DFT results

Task: estimate the GGA-PBEsol result for ZrNCl [P4/nmm].
Answer: density 4.599 g/cm³, mean distance to the nearest neighbour 2.402 Å, lattice constant a 3.645 Å, lattice constant c 7.648 Å and mean distance from the Zr site to its 4 nearest neighbours 2.095 Å

Task: estimate the PBEsol+DMFT result for SrNiSeO6 [P312].
Answer: calculated band gap 1.77 eV

Q: What does PBEsol+DMFT give for CrOBrCl3 [P1] (with the lattice vectors of MoOBrCl3)?
A: The largest lasting moment of a d shell in the paramagnet is 1.007 μB, the largest instantaneous moment of a d shell is 1.928 μB and the mass enhancement of the quasiparticles is 2.867.

Task: estimate the LC-ωPBE result for Ga2Al4As5P [P3m1].
Answer: calculated band gap 6.44 eV

Q: What does r²SCAN give for Sr2Cr2O5 [Pmmm] (with the lattice vectors of Sr2Ti2O5)?
A: The magnetic moment is 0.67 μB/atom.

Q: What does AM05 give for BiAsSe3 [P21/m]?
A: The formation energy is -0.23 eV/atom.

Q: What does HSE give for MnAu3Ga [P21/m] (non-spin-polarized)?
A: The density of states within about 0.2 eV of the Fermi level is 0.300 states/eV per atom and the energy relative to the ferromagnetic start is 4112 meV per Mn atom.

Task: estimate the GGA-PBEsol result for NaLa2TaO6 [P21/c] (+2.4% biaxial strain in the (100) plane, other dimensions held).
Answer: hole mass (harmonic mean over directions) 2.997 m_e, energy relative to the unstrained cell 11.16 meV/atom and mean in-plane stress, positive in tension 5.453 GPa